Within r2SCAN+rVV10, TlPb₂F₇ (C2/m) is found to have a computed smallest valence-to-conduction band separation at the same k-point of 3.33 eV.

PrBiOSe2 (P4/nmm) was studied in HSE06 hybrid DFT (remark: 4f levels left out), where its computed smallest valence-to-conduction band separation at the same k-point equals 0.95 eV.

Within HSE06 hybrid DFT, AlVO₄ (R-3) is found to have a computed smallest valence-to-conduction band separation at the same k-point of 4.56 eV.

LiBC (P6₃/mmc) was studied in HSE06 hybrid DFT, where its computed smallest valence-to-conduction band separation at the same k-point equals 1.95 eV.

(NO₂)ClO₄ (C2/c) was studied in HSE06 hybrid DFT, where its computed smallest valence-to-conduction band separation at the same k-point equals 3.76 eV.

CaZnSi₅As (P-3m1) was studied in r2SCAN meta-GGA, where its computed smallest valence-to-conduction band separation at the same k-point equals 1.00 eV.

Within HSE06 hybrid DFT, SrMg₂N₂ (P-3m1) is found to have a computed smallest valence-to-conduction band separation at the same k-point of 2.91 eV.

Within r2SCAN meta-GGA, LaAl4C3N (Cm) is found to have a computed smallest valence-to-conduction band separation at the same k-point of 1.11 eV.

Na2BaPbS4 (I-42m) was studied in r2SCAN+rVV10, where its computed smallest valence-to-conduction band separation at the same k-point equals 1.99 eV.

Within HSE06 hybrid DFT, Ba₂AlTaO₆ (Fm-3m) is found to have a computed smallest valence-to-conduction band separation at the same k-point of 5.17 eV.

Ba₂ZnO₃ (Immm) was studied in HSE06 hybrid DFT, where its computed smallest valence-to-conduction band separation at the same k-point equals 2.18 eV.

PbIBr (Pnma) was studied in HSE06 hybrid DFT, where its computed smallest valence-to-conduction band separation at the same k-point equals 3.45 eV.

Within HSE06 hybrid DFT, LaAgTe₂ (P-42₁m) is found to have a computed smallest valence-to-conduction band separation at the same k-point of 1.64 eV.

LiBe₄AlN₄ (C2/m) was studied in HSE06 hybrid DFT, where its computed smallest valence-to-conduction band separation at the same k-point equals 5.42 eV.

Within HSE06 hybrid DFT, Ba₄Ag₃F₁₁ (R3m) is found to have a computed smallest valence-to-conduction band separation at the same k-point of 2.73 eV.

Within HSE06 hybrid DFT, CePH (P6₃/mmc) is found to have a computed smallest valence-to-conduction band separation at the same k-point of 0.83 eV.